DFT results

Within optB88-vdW, a neutral W vacancy (next to 3 Se and 3 Te) in W2SSe2Te (P3m1) (24-atom cell, from the pure elements) (remark: doubtful: it includes the strain energy of another functional's geometry) is found to have a defect formation enthalpy ΔH$_f$ of 2.34 eV.
Within LDA, a (10$\bar{1}$1)-oriented surface of beta-thorium disilicide (film thickness 10.7 Å) (remark: doubtful: it includes the strain energy of another functional's geometry) is found to have a surface energy γ of 1.19 J m⁻².
Within HSE06, substitutional Co on the Pd site in Ga4 Pd3 Pt1 (R3) (1 out of 12) is found to have a mean density of states in a window of roughly ±0.4 eV centred on E$_F$ of 0.275 states/eV per atom.
Within r2SCAN, Ni2 P2 Tm1 (I4/mmm) is found to have an average volume per atom of 13.7 Å^3/atom.
A (10$\bar{1}$1)-oriented surface of Cu2 Pd1 Ti2 Zn2 (R$\bar{3}$m) (film thickness 3.6 Å) was studied in HSE06, where its calculated bandgap equals 0.00 eV.
Cl substituting for S (4-fold site) in BaCo2S3 (Cmcm) (1 in 12) was studied in PBEsol, where its ΔE$_{sub}$ equals 1.23 eV.
Neutral antisite Ga on the P sublattice (site 2 of 5) in As3 Ga8 P5 (R3m) (48-atom supercell, referenced to the pure elements) was studied in HSE06 (remark: doubtful: it includes the strain energy of another functional's geometry), where its defect formation enthalpy ΔH$_f$ equals 3.11 eV.
Within PBEsol, the (001) surface of RbNaZnS2 (C2/c) (10.6 Å film) is found to have a surface energy γ of 0.31 J m⁻².
A (010) film of GaAlN2 (about 8 Å thick) was studied in PBEsol, where its E$_{vac}$ − E$_{CBM}$ equals 3.13 eV.
A slab cut parallel to the (10$\bar{1}$0) plane of Au1 Mg3 Pd2 Y3 (film thickness ~13 Å, plane indexed on the ordered lattice, Sc replacing the outermost Y atoms) was studied in PBEsol, where its electron work function equals 3.44 eV.
Within HSE06, substitutional Cd on the Au site in Au4 Cu2 Ni1 (I4/mmm) (with 25% cadmium) is found to have a mean density of states in a window of roughly ±0.4 eV centred on E$_F$ of 0.291 states/eV per atom.
Mg4 S1 Se1 Te2 (I$\bar{4}$) was studied in HSE06, where its average volume per atom equals 28.6 Å^3/atom.
Within PBEsol, Al4 Ba7 Ge9 (Fmm2) is found to have a mean density of states in a window of roughly ±0.4 eV centred on E$_F$ of 0.350 states/eV per atom.
The neutral Y vacancy (site 2 of 2) in In3 Y1 (C2/m) (In-rich limit, 36-atom supercell) was studied in HSE06 (remark: doubtful: it includes the strain energy of another functional's geometry), where its defect formation enthalpy ΔH$_f$ equals 0.27 eV.
Within r2SCAN, Cu substituting for Ni (12-fold site) in LaZrNi8B2 (P6/mmm) (1 in 24) is found to have a mean density of states in a window of roughly ±0.4 eV centred on E$_F$ of 0.585 states/eV per atom.
In experiments on SrHfO3 (cubic perovskite, Pm-3m), the band gap is 6.1 eV. tetragonal strontium hafnium oxide (I4/mcm) was studied in evGW0@r²SCAN, where its calculated largest eigenvalue gap in the neighborhood of the Fermi level equals 6.176 eV and its calculated highest occupied to lowest unoccupied eigenvalue gap equals 6.176 eV.